Simulation summary

RhNiTi$_{2}$ intermetallic in P4/mmm, no. 123, on the lattice of RhNiAl2 / WC / density of electronic states g(E) within roughly 0.2 eV on either side of the Fermi level: 1.183 states/eV per atom